Na₈O₁₀SeTe [P1] / DFT-PBEsol (remark: doubtful: it includes the strain energy of another functional's geometry) / mixing energy relative to Na₄TeO₅ and Na₄SeO₅ in the P1̄ structure: 0.852 meV atom⁻¹